| Compound | Symmetry | System | Method | Remark | Result |
|---|---|---|---|---|---|
| AlH(CH3) adsorbate on a NiAl(110) slab with Al/Ni termination and 2.4 preadsorbed C5H5 per nm² | - | simulation cell of 1.64 nm² in the surface plane | rev-vdW-DF2 | the search may have missed a lower arrangement of the layer | nearest surface Ni distance from adsorbate Al 2.33 angstrom; shortest aluminum-aluminum bond from adsorbate to surface 2.75 angstrom; nearest surface Ni distance from adsorbate H 1.55 angstrom; intramolecular Al–C bond length of the adsorbed species 1.97 angstrom; intramolecular C–H bond length of the adsorbed species 1.10 angstrom; intramolecular Al–H bond length of the adsorbed species 1.87 angstrom |
| bare β-Si3N4(0001) | - | band of the antisymmetric deformation of CH3 bonded to two Si (mixed with the antisymmetric deformation of CH3 bonded to N; the higher in wavenumber of 2 such; one mode per cell) at the reacting site after the step SiMe3(NMe2) → SiMe3* + NMe2*, 1.5 nm² cell | r2SCAN+rVV10 | not checked against measurements; the product may have lower forms | out-of-plane IR intensity per cell 0.0 km/mol |
| monoclinic Ga2O3 | - | Mg_Ga-Mg_Ga associate, charge 0, spin 1, on the Ga site with 4 O at a mean 1.84 Å and the Ga site with 6 O at a mean 2.00 Å, about C1 symmetry, nucleus: Ga with 4 O at 1.82 to 1.88 Å, 1.88 Å from the atom with the most spin | HSE06 | - | nuclear quadrupole coupling constant (NQCC) of gallium-69 27.1 MHz; quadrupolar asymmetry parameter ηQ 0.61; spin-up minus spin-down electron count in the atom's Voronoi cell -0.006 electrons; Ns↑ − Ns↓ in the atom's PAW sphere -0.005 electrons; integrated p spin density inside the atomic PAW sphere -0.010 electrons; atomic d spin population ρd (PAW sphere) 0.005 electrons |
| CH3CH(CH3)OH on Ru(0001) precovered with C7H11 (2,4-dimethylpentadienyl) at 1.3 per nm² | - | 1.59 nm² cell, dmpd: 2,4-dimethylpentadienyl | r2SCAN+rVV10//rev-vdW-DF2 | the same calculation in rev-vdW-DF2 missed its lab check on clean surfaces | adsorption energy E_ads (negative = bound) -0.93 eV |
| ClF3 on 2×1-reconstructed Si0.5Ge0.5(100) with both atoms of each dimer capped by one Cl | - | intact molecule, surface coverage 0.82 nm^-2 | RPBE-D3//r2SCAN+rVV10 | not checked against measurements; one random arrangement of the alloy; at best metastable, as a reacted form is lower in r2SCAN+rVV10 | adsorption energy (negative if bound) -0.20 eV |
| adsorbate-free Ti(0001) surface | - | ordered monolayer of the carboxylic acid C13H26O2 (R-COOH → RCOO* + ½ H2, R = dodecyl), 5.39 molecules/nm², 2 per cell | BEEF-vdW on rev-vdW-DF2 geometries | not checked against measurements; r2SCAN+rVV10's magnetism here may be an artefact | work function Φ of the uncoated substrate 4.53 eV |
| near-interface O vacancy in the nitrided SiO2/4H-SiC system on the polar (0001) and (000-1) faces | - | 0.6 Å into the amorphous SiO2 from interface 2, the C face, (000-1), of 4H-SiC against nitrided SiO2, total charge 0, reaction: Si-C + H2 → Si-H + H-C | r2SCAN + transition-state theory with a kT/h prefactor | one path at one site in one model; may include a change elsewhere in the stack; the reactants have a lower arrangement; not checked against measurements | log₁₀ of the forward reaction rate (s⁻¹) including zero-point energy at 125 °C -11.9; log₁₀ of the forward reaction rate (s⁻¹) including zero-point energy at 400 °C -1.6 |
| RuSi | #221 | under (110)[001] shear, all other stress components relaxed | RPBE | the same calculation in r2SCAN missed its lab check; in r2SCAN an instability sets in before the peak | ideal shear strength (ISS) taken as the first peak in true stress 14.4 GPa |
| amorphous In-Ga oxide (In:Ga = 1:5) | - | Ga atom (with a share of the trapped electrons; neighbours O at 1.94, 2.00, 2.01 and 2.20 Å; nearest metal Ga at 2.54 Å; 3.38 Å from the defect) at interstitial H (charge -1; as a hydroxyl; nearest metals Ga at 2.4 Å, Ga at 2.5 Å, Ga at 2.5 Å, Ga at 2.7 Å and Ga at 2.8 Å) | r2SCAN | such values missed their lab check; a learned potential made the glass; metals trap two of the electrons, and in HSE06 such forms are almost never as stable as charge +1 | ⁷¹Ga QCC (C_Q) -13.6 MHz; ηQ 0.14 |
| wurtzite GaN | P63mc | B on Ga's site next to Mn on Ga's site, charge +2, Cs symmetry, local vibrational mode: the 8th highest of 8 found about its light atoms, in a phonon gap | r2SCAN | its lab check passed, but had no case like this | harmonic vibrational frequency shift on substituting ¹⁰B for the defect's ¹¹B 4.5 cm-1 |
| wurtzite AlN | #186 | Zn_Al-Zn_Al associate, charge +1, spin 3/2, about Cs symmetry, nucleus: N with 2 Al at 1.86 to 1.92 Å and 2 Zn at 1.99 Å, 3.27 Å from the atom with the most spin | r2SCAN on HSE06 geometries | in a test radical the isotropic part was over 25% off the all-electron value | isotropic part of the nitrogen-14 hyperfine tensor 9.29 MHz; ¹⁴N anisotropic hyperfine constant b (A∥ = a + 2b) 6.13 MHz |
| SiH4* → SiH3* + H* on the Si-terminated NiSi2(111) surface with 7.8 CO/nm² preadsorbed | - | simulation cell of 1.15 nm² in the surface plane | r2SCAN+rVV10//rev-vdW-DF2 | the same calculation in rev-vdW-DF2 missed its lab check on clean surfaces' barriers; the surface itself rearranges; the layer rearranges into a lower form than its reference; an adsorbed state may be short-lived; the layer has a lower arrangement that the search missed; counts from the reactant's rearranged layer; the top may be too high, as its layer is in a higher form than the reactant's; the layer is metastable; only an estimate, as no saddle converged | activation energy from the adsorbed reactant 0.79 eV |
| adsorbate-free Au(111) surface | - | ordered monolayer of the carboxylic acid C8H8O2 (R-COOH → RCOO* + ½ H2, R = benzyl), 4.58 molecules/nm², 2 per cell | BEEF-vdW on rev-vdW-DF2 geometries | not checked against measurements; without the herringbone reconstruction | energy change per molecule on reaction of the gas with the uncoated surface (negative if energy is released) 0.32 eV; work function Φ of the uncoated substrate 5.38 eV |
| Sb2Te3 | #166 | tetradymite structure, [10-10] tension, transverse and shear stresses relaxed | r2SCAN+rVV10 | - | lowest vibrational frequency of a small supercell strained 5% in tension (rigid translations removed, imaginary shown as negative) 0.59 THz |
| gas-phase dissociation VCpF → VF + Cp | - | - | B2GP-PLYP-D3(BJ)//ωB97X-D3(BJ) | not checked against measurements | D_0 4.66 eV |
| BN | - | N PKA, hexagonal BN structure, atom with 3 B neighbours, 192 atoms at 0 K, lattice from r2SCAN+rVV10, recoil direction [0.16 -1 0.84 0.47] (60° from a bond), passing 1.0 Å from the N atom 4.2 Å along the path, one run with a 24.8 eV recoil | r2SCAN | not checked against measurements | excess energy of the relaxed damaged cell over the undamaged cell 10.91 eV |
| interstitial hydrogen in amorphous indium gallium zinc oxide (In:Ga:Zn = 3:1:1) | - | realization no. 4 of the 168-atom cell, electron chemical potential at the CBM, atomic reference ½H2 | HISS | a learned potential made the glass; not checked against measurements | ΔEf of the most stable configuration among the sites, q = +1 -0.90 eV |
| an N vacancy near the interface of Si3N4 on Si(111) | - | 2.4 Å into the amorphous Si3N4 from interface 1, at a site bonded to 3 Si | TASK | one site in one model; shallow levels aren't counted; the defect moves or rebonds away from this site | ground-state charge state in the p-type limit (EF at the Si VBM) 1 e; equilibrium defect charge for the Fermi level at EC of Si -1 e |
| amorphous ZrO2 | - | reaction Zr-O + CH3OH → Zr-OCH3 + H-O of one molecule with one Zr-O bond, at one 2.38 Å bond picked as typical, with the attacked Zr bonded to 6 O, and the leaving O to 4 Zr at angles of 86°, 92° and 92° to the bond | r2SCAN+rVV10 | a learned potential made the glass; other bonds change too; the molecule splits at another bond first | ZPVE contribution to the reaction energy ΔEr (w.r.t. the gas-phase reactant and guest-free glass) 0.16 eV |
| zincite (ZnO) | - | In_Zn-V_Zn associate, spin-polarized, total moment 1 μB at charge state 0 and 0 μB at charge state -1 | HSE06 | - | total mass-weighted distortion ΔQ (0/-1) 2.44 amu^½ Å; maximum atomic displacement between charge states 0 and -1 0.16 angstrom |
| Sn_5 cluster on W(110) with a 1/2 ML (2×1) O overlayer in threefold hollows | - | unreacted with the surface | RPBE | the same calculation in r2SCAN+rVV10 missed its lab check; the flat form isn't level | ΔE(upright or heaped − flat-lying) 0.40 eV |
| TiB2 | P6/mmm | Ir on B's site, rich limits set by the pure elements or spontaneous vacancies, ignoring other compounds | r2SCAN | not checked against measurements; may not be converged with the cell's size | Ir impurity formation energy in the Ti-rich limit, referenced to bulk Ir 4.59 eV; Ir impurity formation energy in the B-rich limit, referenced to bulk Ir 6.27 eV |
| InAl3P4 | #215 | H_P, chemically ordered alloy | r2SCAN | - | dNN(H–Al) at q = -2 1.61 angstrom; H off-site displacement, q = -2 1.10 angstrom |
| monoclinic HfO2 | #14 | Ca_Hf-N_O associate, charge +1, spin 1, on the O site with 3 Hf at a mean 2.08 Å, about C1 symmetry, nucleus: Hf with 7 O at 2.06 to 2.30 Å and 1 N at 2.93 Å, 2.93 Å from the atom with the most spin | HSE06 | the isotropic part lacks core polarization | A_iso(¹⁷⁷Hf) 7.32 MHz; ¹⁷⁷Hf anisotropic hyperfine parameter b (A∥ = a + 2b) 0.85 MHz |
| uncharged 180° domain wall in an NbOI2-type monolayer of NbOClBr (Cl and Br on alternate bridges, with the metals paired across Cl) | - | started within a pair of chains, two walls per 2 cells | r2SCAN+rVV10 | not checked against measurements; the wall may be at a saddle, and functionals differ widely | domain wall formation energy (< 0 when stripe domains are lower in energy) 1.18 meV/Å; peak polar displacement between the walls normalised to that of the uniformly polarised layer 0.95 |
| O-vacancy–N complex near the SiO2/Si0.75Ge0.25(001) interface (Si0.75Ge0.25 strained to Si) | - | distance from interface 1 into the Si0.75Ge0.25: 0.3 Å | HSE06 | one site in one model; the defect moves or rebonds away from this site; this method missed its lab check | E(+1/-1) − EV, with EV of Si0.75Ge0.25 0.18 eV |
| indium zinc oxide (amorphous, 1 In per 2 Zn) | - | O atom (bonded to 2 In and 2 Zn; 2.84 Å from the defect) at an O vacancy with one H 2.4 Å away (charge -1; as H on metal; the missing O was bonded to 2 In and 2 Zn; the metals nearest to the vacant site are In at 1.8 Å, Zn at 2.2 Å, In at 2.4 Å, Zn at 2.4 Å and Zn at 3.5 Å) | LAK on r2SCAN geometries | such values missed their lab check; a learned potential made the glass; it may ionize in a larger cell; metals trap two of the electrons, and in HSE06 such forms are almost never as stable as charge +1 | C_Q(¹⁷O) -2.02 MHz |
| O-precovered Rh(111) (7.9 O per nm²) with adsorbed RhH(CO)4 | - | simulation cell of 1.01 nm² in the surface plane | rev-vdW-DF2 | a ligand is bound by another atom than usual; the layer rearranges into a higher form than its reference, and a lower one may exist; an adsorbed state may be short-lived; it may split as it lands; the search may have missed a lower arrangement of the layer | intramolecular Rh–H bond length of the adsorbed species 1.80 angstrom |
| gallium zinc oxide (amorphous, 1 Ga per 5 Zn) | - | Zn atom (bonded to 4 O at 1.98 to 2.04 Å) (the higher in coupling of 2 such), quenched sample no. 6, free of defects | HSE06 on r2SCAN geometries | such values missed their lab check; a learned potential made the glass | C_Q (e²qQ/h) of ⁶⁷Zn 36.9 MHz |
| diamond (space group Fd-3m) doped with 1.56 at.% substitutional arsenic on carbon sites (2.8×10²¹ atoms/cm³) | - | periodically doped with neutral impurities, r2SCAN cell parameters from before doping, excluding SOC | HSE06 on r2SCAN geometries | not checked against measurements | penetration of the Fermi level into the conduction band of the impurity-free host with as many electrons in a uniform positive background 0.442 eV |
| transition state for diffusion of B into the Si-terminated hexagonal MoSi2(10-11) surface | - | between the most stable adsorbed and absorbed (≤ 2.15 Å deep) states of B, at 1.4 atoms/nm² | rev-vdW-DF2 | - | maximum displacement of the host atoms 1.28 angstrom; host-lattice strain energy 1.39 eV |
| (101) surface of α-cristobalite SiO2 with 4.9 Q³ silanols/nm² | - | loss peak (mostly the O-H stretch of OH bonded to Si) in the infrared difference spectrum (after less before, reacting groups only, field normal to the surface, 20 cm-1 line width) of the step O-SiH2I* + H2O → O-SiH2(OH)* + HI (earlier: SiH2I2 binds at O-H and loses I as HI), lateral cell size 1.6 nm² | r2SCAN+rVV10 | such values missed their lab check in r2SCAN+rVV10; the product may have lower forms | wave number (harmonic) 3838 cm-1 |